[rev-vdW-DF2] adsorbed atomic Cl on Si-terminated, (112)-oriented tetragonal WSi2 predosed with F to a coverage of 14.5 × 10¹⁴ atoms/cm², lateral cell area: 1.24 nm² (remark: the surface itself rearranges; the layer rearranges into a lower form than its reference; the layer has a lower arrangement that the search missed; may include a further rebuilding of the surface): shortest interfacial Cl–Si bond, adsorbate Cl to surface Si = 2.09 Å